First-principles data

Crystal	Space group	Functional	Result
Ca4Ag3Sn	R-3m, no. 166	r²SCAN	orbital-resolved DOS at E_F for Ca 3d (eV⁻¹ per Ca atom) 0.45; orbital-resolved DOS at E_F for Ag 4d (eV⁻¹ per Ag atom) 0.024; orbital-resolved DOS at E_F for Sn 5s (eV⁻¹ per Sn atom) 0.025; orbital-resolved DOS at E_F for Sn 5p (eV⁻¹ per Sn atom) 0.23
KCu(CO3)F	Pmc21, no. 26	r²SCAN	K_0 60 GPa
BaAs2	P21/c, no. 14	r2SCAN+rVV10	occupation n_5p per Ba atom 6.0; occupied Ba 5p band centre relative to the VBM -13.59 eV; occupation n_4s per As atom 1.7; occupied As 4s band centre relative to the VBM -10.55 eV; occupation n_4p per As atom 3.9; occupied As 4p band centre relative to the VBM -2.65 eV
Ra2NiTe3O12	R-3m, no. 166	r2SCAN+U	DOS effective mass m_d* of the conduction band 0.38 m₀; effective conduction band density of states (300 K) 5.9e+18 per cm³; gap to the next-higher conduction band in the same spin channel 1.14 eV; effective mass (holes) 3.8 m₀; density-of-states mass m_d* for holes 3.7 m₀; N_v at room temperature 1.8e+20 per cm³
CaIn6Sn5	Immm	r²SCAN	width of the photon-energy range with hyperbolic dispersion 0.00 eV; interband ε_2 averaged over 800–2500 nm 88
KLu(SO4)2	R-3, no. 148	r2SCAN+SOC	band gap E_g including spin-orbit coupling (r2SCAN) 6.65 eV
Cr6GaSi	Pm-3, no. 200	r²SCAN	E_form 0.0 eV per atom
YbInBr4	P2/m	r2SCAN+rVV10	computed band gap 0.0 eV
Ba2Sr8Ni	P-1, no. 2	r²SCAN	ρ_calc 2.93 g/cm^3
LiRuIn2	Fm-3m	r²SCAN	Drude plasma energy ħΩ_p 6.08 eV; v_F,rms 7.01 ×10⁵ m/s; λ × ρ_0 9.81 ×10⁻¹⁶ Ω m²
RbNa2AlF6	P21/c, no. 14	HSE	computed band gap 8.7 eV
Bi2NiUO8	Cmmm, no. 65	r2SCAN+U	Drude plasma energy ħΩ_p 1.15 eV; v_F,rms 2.10 ×10⁵ m/s; λ × ρ_0 91.6 ×10⁻¹⁶ Ω m²; smallest principal plasma frequency 0.69 eV; largest principal value of ω_p 1.61 eV; ρ_0λ along the best axis 62.2 ×10⁻¹⁶ Ω m²